Calculated properties

At the ωB97M-V/SMD//B3LYP-D4 level, the second transition state in the aqueous oxidation of the Si-H bond of SiH(SiH3)2-H (a cluster model of silicon) by ClO⁻ (3 further explicit waters, etchant at 1 mol/L, multistep oxidation; at this point: H-O forms, Si-H breaks and O-Cl breaks) shows a Wiberg bond order between the central Si and the leaving H of 0.64, an IAO-derived charge of the silicon center of 0.51 e and an IAO charge q(H) of the leaving atom of -0.11 e.

According to ωB97M-V//r²SCAN+rVV10, the reaction Al* + F* + H2(g) → AlH* + HF(g) at a top Al atom (originally bonded to 3 O and 3 F) on fluorinated alpha-Al2O3(0001), 15.3 F/nm² (lateral cell area of 1.37 nm²) (remark: not checked against measurements) has a reaction energy ΔE for taking up the ligand of 2.11 eV.

According to PBE0-D3(BJ) on r²SCAN+rVV10 geometries, the reaction Si-H + H2S → Si-SH + H2 of one molecule with one Si-H bond in a-SiCN:H (39 at.% H, Si36N22C28H54) (one representative site: d(Si–H) = 1.5 Å, attacked Si neighbors 1 H + 1 N + 2 C, leaving H neighbors 1 Si) (remark: the same calculation in r2SCAN+rVV10 missed its lab check on reaction energies; the glass is a bond-switching model) has a net reaction energy (zero at infinitely separated molecule and glass, byproduct evolved as free gas, exothermic negative) of -0.66 eV.

According to PBEsol, the C54 TiSi2(001) / about 10 Å of melt-quenched TaN / C54 TiSi2(001) junction (the lowest in energy of 3 small samples, listed from the bottom up, close-packed rows parallel, with a the shortest axis and c the longest) (remark: the same calculation in r2SCAN missed its lab check; a learned potential made the glass) has a rigid W_sep at the weakest rigid cut of 3.97 J m⁻², a rigid work of separation (between the lower TiSi2 and the TaN) of 4.43 J/m² and a rigid work of separation (between the TaN and the upper TiSi2) of 4.41 J/m².

According to r²SCAN+rVV10, wz-GaN with a cation-site In concentration of 33.3% ((0001) film, in-plane biaxial strain +3%, a single quasi-random Ga32In16N48 configuration) (remark: not checked against measurements) has a static dielectric constant perpendicular to c at fixed strain of 11.84 and a clamped static relative permittivity along the c axis of 12.51.

According to r2SCAN, a Ga atom (bonded to 4 O; 3.32 Å from the defect) at interstitial H (charge -1; as H on metal; nearest metals Zn at 1.6 Å, Zn at 1.9 Å, Zn at 2.6 Å, Zn at 2.8 Å and Zn at 2.9 Å) in non-crystalline In–Ga–Zn oxide with [In]:[Ga]:[Zn] = 1:1:4 (remark: such values missed their lab check; a learned potential made the glass; usually not the lowest form at this charge; includes a lasting rearrangement of the glass) has a ⁷¹Ga quadrupolar coupling constant C_Q of 23.4 MHz and an asymmetry ηQ of the quadrupole coupling tensor of 0.59.

At the r²SCAN on HSE06 geometries level, a boron–boron defect pair (B_Si–B_Si) in low quartz (SiO2) (charge -1, spin 1/2, about C1 symmetry, nucleus: O with 1 B at 1.43 Å and 1 Si at 1.59 Å, 2.4 Å from the atom with the most spin) (remark: in a test radical the isotropic part was over 25% off the all-electron value) shows an isotropic hyperfine parameter a for ¹⁷O of -5.58 MHz and an A_dip(¹⁷O) (A∥ = A_iso + 2A_dip) of -7.66 MHz.

At the HISS + transition-state theory with a kT/h prefactor level, threefold-coordinated Si atom bonded to two Si and one O, close to the HfSiO4/Si(001) interface (0.7 Å into the Si from interface 1, the upper (001) face of Si against HfSiO4, total charge 0, reaction: Si• + H2 → Si-H + H) (remark: one path at one site in one model; the released atom ends up bonded, not free; the same calculation in HSE06 missed its lab check) shows a lg(kf/s⁻¹), ZPE-corrected, at 125 °C of 3.6 and a lg(kf/s⁻¹), ZPE-corrected, at 400 °C of 7.6.